Crystal & Functional & Binding energy [eV] & Log10 of the threshold drift in mV & Log10 of the gate leakage in A/cm² & Log10 of the telegraph noise in µV \\
\hline
threefold-coordinated F in 3 nm HfO$_2$ on 1.4 nm SiO$_2$ with a −0.2 V dipole & VASP (PBEsol, Makov-Payne) & 0.000 & -0.622 & -3.83 & 2.26 \\